Simulation summary

r2SCAN + SOC run on Cs2RuBr5Cl (space group I4mm) finished: local orbital moment on Ru for spin quantisation along the c axis = 0.016 Bohr magnetons, local orbital moment on Cl for spin quantisation along the c axis = 0.000 Bohr magnetons, m_orb(Ru) for M ∥ a = 0.179 Bohr magnetons, m_orb(Cl) for M ∥ a = 0.002 Bohr magnetons
r2SCAN+U run on BiCu₆O₈ (space group Fm3̄m) finished: EFG V_zz (Cu) = -3.87 ×10²¹ V/m², EFG asymmetry parameter η at the Cu site = 0.13, absolute value of the nuclear quadrupole coupling constant of copper = 20.6 MHz, highest-frequency Cu NQR line = 10.3 MHz, EFG V_zz (O) = -4.63 ×10²¹ V/m², EFG asymmetry parameter η at the O site = 0.29
r2SCAN + SOC run on SrTeSe₂ (space group Pm) finished: r2SCAN band gap with spin-orbit coupling = 0.86 eV
r²SCAN run on Zr₃Cu₉Al₂ (space group Immm) finished: reflectance at 450 nm = 49 %, reflectance at 550 nm = 54 %, reflectance at 633 nm = 58 %, reflectance at 650 nm = 59 %
r²SCAN run on Pd8GaAs2 (space group Immm) finished: mean net atomic charge of Pd from Bader analysis = -0.13 e, mean net atomic charge of Ga from Bader analysis = 0.71 e, mean net atomic charge of As from Bader analysis = 0.15 e
r2SCAN+rVV10 run on Tl₃Bi₃USe₈ (space group R3̄m) finished: distance to the convex hull = 14 meV per atom, atomization energy per atom = 3.52 eV atom⁻¹, theoretical density = 7.51 g/cm^3, formation enthalpy with spin-orbit coupling = -0.609 eV atom⁻¹
r2SCAN + SOC run on Y₃Co₄Si₄ (space group I4̄3m) finished: m_orb(Co) for M ∥ a = 0.024 Bohr magnetons
r2SCAN+U run on NiScTeO6 (space group P42nm) finished: hydrostatic pressure coefficient of the energy gap = 32.6 meV/GPa, calculated band gap volume deformation potential = -5.25 eV, calculated hydrostatic deformation potential of the lowest direct gap (dE/d ln V) = -4.85 eV, volume scaling exponent of the magnetic moment = 2.85, incompressibility K = 161 GPa
r2SCAN+rVV10 run on C₁₆H₁₀F₁₀KNO (space group P1̄) finished: EFG V_zz (K) = 1.86 ×10²¹ V/m², EFG asymmetry parameter η at the K site = 0.54, absolute value of the nuclear quadrupole coupling constant of potassium = 2.71 MHz, highest-frequency K NQR line = 1.42 MHz, EFG V_zz (O) = -18.5 ×10²¹ V/m², EFG asymmetry parameter η at the O site = 0.84
r²SCAN run on Ba₃Ga₂Ge₄ (space group C2/m) finished: average interband ε₂ between 800 and 2500 nm = 12
r2SCAN+rVV10 run on RbKSnS3 (space group P-1) finished: effective mass of electrons = 0.50 m_e
r²SCAN run on K₃NpSi₂O₈ (space group C2/m) finished: valence band effective density of states N_v at 300 K = 4.9e+20 cm⁻³, ΔE to next VB (same spin) = 0.30 eV, energy separation between the spin-up and spin-down valence-band maxima = 0.70 eV
r2SCAN+rVV10 run on KBiSn2F8 (space group P2/m) finished: calculated direct band gap with SOC = 2.63 eV
r2SCAN+rVV10 run on TlCa₂AcTe₄ (space group P2/m) finished: Bader volume averaged over Tl sites = 30.6 Å^3, Bader volume averaged over Ca sites = 15.2 Å^3, Bader volume averaged over Ac sites = 27.8 Å^3, Bader volume averaged over Te sites = 48.6 Å^3
r²SCAN run on Ni₄CuSn (space group C2/m) finished: calculated bandgap energy = 0.00 eV
r²SCAN run on CaBi₂O₅ (space group Pbca) finished: distance to the convex hull = 8 meV per atom, atomization energy per atom = 4.28 eV atom⁻¹, theoretical density = 7.27 g/cm^3, formation enthalpy with spin-orbit coupling = -1.561 eV atom⁻¹
r²SCAN run on Fe₂CoPt₆ (space group Fmmm) finished: EFG V_zz (Fe) = -1.63 ×10²¹ V/m², EFG asymmetry parameter η at the Fe site = 0.15, EFG V_zz (Co) = -3.64 ×10²¹ V/m², EFG asymmetry parameter η at the Co site = 0.27, absolute value of the nuclear quadrupole coupling constant of cobalt = 37.0 MHz, highest-frequency Co NQR line = 7.86 MHz
r²SCAN run on Ca₄AuN₂ (space group Cmcm) finished: free-carrier plasma energy without interband screening = 2.83 eV, minimum unscreened plasma energy over polarizations = 1.08 eV, lowest plasmon frequency = 9.82 eV, interband absorption edge = 0.81 eV, solar absorptance of an opaque sample = 65 %, daylight transmittance of a 10 nm film = 48 %
r²SCAN run on Ba₂Mg₆In (space group C2/m) finished: mean net atomic charge of Ba from Bader analysis = 1.05 e, mean net atomic charge of Mg from Bader analysis = 0.02 e, mean net atomic charge of In from Bader analysis = -2.24 e
r2SCAN shifted to the HSE06 gap run on barium bromate (Ba(BrO₃)₂) (space group Fdd2) finished: index of refraction for a-polarized light (589 nm) = 1.79, refractive index for 589 nm light polarised parallel to the b-axis = 1.80, refractive index n_c at 589 nm = 1.70
r²SCAN run on Sr₂RhPdSn₄ (space group Amm2) finished: elastic stiffness constant C11 = 93.1 GPa, elastic stiffness constant C12 = 68.7 GPa, elastic stiffness constant C13 = 31.4 GPa, elastic stiffness constant C22 = 118 GPa, elastic stiffness constant C23 = 38.0 GPa, elastic stiffness constant C33 = 71.2 GPa
r²SCAN run on TiTaMo (space group P3m1) finished: Drude plasma frequency = 4.80 eV, rms electron group velocity at E_F = 3.77 ×10⁵ m/s, resistivity–mean free path product (ρλ) = 8.91 ×10⁻¹⁶ Ω m², minimum plasma energy ħω_p = 4.26 eV, ω_p,max = 5.74 eV, ρλ product along the best axis = 6.36 ×10⁻¹⁶ Ω m²
r²SCAN run on Mg8Ag2In (space group Imm2) finished: Drude plasma frequency = 5.45 eV, rms electron group velocity at E_F = 8.91 ×10⁵ m/s, resistivity–mean free path product (ρλ) = 15.6 ×10⁻¹⁶ Ω m², minimum plasma energy ħω_p = 4.92 eV, ω_p,max = 6.08 eV, ρλ product along the best axis = 13.1 ×10⁻¹⁶ Ω m²
r²SCAN run on Ti₃CS₃ (space group P2₁/m) finished: formation energy from the elements = -1.44 eV atom⁻¹
r2SCAN+U run on Rb₂MnO₃ (space group Cmcm) finished: Bader volume averaged over Rb sites = 23.5 Å^3, Bader volume averaged over Mn sites = 7.7 Å^3, Bader volume averaged over O sites = 15.3 Å^3
r²SCAN run on PtAgZn₂ (space group Fm3̄m) finished: mean net atomic charge of Pt from Bader analysis = -1.00 e, mean net atomic charge of Ag from Bader analysis = -0.06 e, mean net atomic charge of Zn from Bader analysis = 0.53 e
r2SCAN+rVV10 shifted to the HSE06 gap run on Y2Se3 (space group C2/m) finished: static index of refraction (electronic only) = 2.52, ε_∞ = 6.36, index of refraction n for 589 nm light = 2.75, optical anisotropy Δn in the long-wavelength limit = 0.039, optical anisotropy Δn (589 nm) = 0.045, direct absorption edge (α = 1 μm⁻¹) = 2.87 eV
r2SCAN+U+rVV10 run on Fe₂PuI₈ (space group C2/m) finished: maximum sphere-projected spin moment = 4.50 Bohr magnetons
r²SCAN run on Ti₄In₅Al₂ (space group P2/m) finished: Drude plasma frequency = 1.51 eV, rms electron group velocity at E_F = 2.00 ×10⁵ m/s, resistivity–mean free path product (ρλ) = 46.6 ×10⁻¹⁶ Ω m², minimum plasma energy ħω_p = 0.80 eV, ω_p,max = 1.93 eV, ρλ product along the best axis = 31.5 ×10⁻¹⁶ Ω m²
r2SCAN+U run on Ti₃V₂O₉ (space group C2/c) finished: maximum sphere-projected spin moment = 1.42 Bohr magnetons, min E(other magnetic orders) − min E(altermagnetic orders) = -26 meV per magnetic atom
r2SCAN+rVV10 run on CsNiP (space group P1̄) finished: magnetic moment = 0.08 μB per atom
r2SCAN shifted to the HSE06 gap run on MgTiSiO₅ (space group P1) finished: direct absorption edge (α = 1 μm⁻¹) = 4.71 eV, calculated absorption onset relative to the band gap = 0.11 eV, direct absorption edge (α = 10 μm⁻¹) = 4.99 eV, direct absorption coefficient at 589 nm = 0.00 per μm, ideal PCE at 0.5 μm absorber thickness (direct transitions only) = 0.0 %